DFT results

| Formula | Symmetry | Method | Result |
|---|---|---|---|
| Pr(SO$_{4}$)(OH) | P2$_{1}$/c | r2SCAN shifted to the HSE06 gap | principal refractive index at 589 nm (axis inclined 20° to c) 1.73; index of refraction along b at a wavelength of 589 nm 1.75; 589 nm refractive index along an indicatrix axis inclined at 41° to a 1.75 |
| Na$_{3}$U$_{2}$VSe$_{6}$ | C2/m | r2SCAN shifted to the HSE06 gap | index of refraction along b at a wavelength of 589 nm 2.00; refractive index at 589 nm for light polarized nearly perpendicular to the ab plane 2.47; 589 nm refractive index along an indicatrix axis inclined at 6° to a 2.73 |
| Sr2Pb2ErCu3O8 | #123 | r2SCAN shifted to the HSE06 gap | n$_{o}$(589 nm) 2.83; index of refraction for c-polarized light (589 nm) 2.50 |
| RaNH | I4mm | r2SCAN shifted to the HSE06 gap | n$_{o}$(589 nm) 2.30; index of refraction for c-polarized light (589 nm) 2.13 |